Calculated properties

formula	space group	case	method	result
hexagonal GdAl3C3	P63/mmc	neutral carbon-site vacancy (5-fold site), 42-atom cell	r²SCAN	electronic DOS in a window of about ±0.4 eV centered on the Fermi energy 0.107 states/eV per atom; electron spin polarization in an energy window around E_F 17.69 %; total magnetization of the cell 43.28 μ_B; largest local magnetic moment (spin contribution) 7.058 μ_B
trigonal potassium bismuth disulfide	P-3m1	neutral potassium-site vacancy, 36-atom cell, from the pure elements	r²SCAN	defect formation energy 3.24 eV
tetragonal ZrCrB	P4/nmm	(001) facet, 13.4 Å film	r²SCAN	mean nearest-neighbor separation 2.337 Å; slab thickness d between the centres of the outermost atoms 11.47 Å; shortest interatomic contact 2.226 Å
monoclinic CaZnAs	C2/m	(010) facet, 8.4 Å film	TM	calculated band gap 0.53 eV
Zr3O2	R-3c	(10-11) surface, 13.8 Å film	r²SCAN	γ_surf 1.78 J m⁻²
HgZn4S4Se	Cm	neutral S vacancy (site 1 of 4), 30-atom cell, from the pure elements	r²SCAN	defect formation energy 3.96 eV
orthorhombic sodium metatantalate	Cmcm	-	r²SCAN	lattice parameter a 7.723 Å; unit-cell parameter b 7.807 Å; unit-cell edge length c 7.823 Å
orthorhombic SrO6Cl2	Fdd2	sulfur substitutional on chlorine, 1 in 8	GGA-PBEsol	substitution energy E_sub -3.53 eV
BPSe4	I-4	neutral H interstitial, 30-atom cell	LDA	calculated largest eigenvalue gap in the neighborhood of the Fermi level 0.614 eV; calculated energy of the lowest unoccupied state relative to the highest occupied state 0.052 eV
tetragonal Ru5Pt4	I4/mmm	-	OFR2	electronic DOS in a window of about ±0.2 eV centered on the Fermi energy 0.897 states/eV per atom
monoclinic ordered TiSi0.75Ge0.25	P2/m	arsenic substitutional on silicon (site 1 of 3), 16.7% As	r²SCAN	electronic DOS in a window of about ±0.4 eV centered on the Fermi energy 0.552 states/eV per atom
monoclinic Sn3Ge4Si5	Cm	neutral tin-site vacancy (next to 2 Ge and 2 Si), 24-atom cell	r²SCAN	electronic DOS in a window of about ±0.4 eV centered on the Fermi energy 0.174 states/eV per atom